{"compound": "AlGaP2Se4Te4", "space_group": "P1", "method": "WC", "remark": "doubtful: it relaxed to a cell whose proportions differ from the given one's by over 8%", "energy of formation [eV per atom]": -0.14}
{"compound": "BiCu3S4", "space_group": "Pmn21", "method": "GGA-PBEsol", "energy of formation [eV per atom]": -0.25}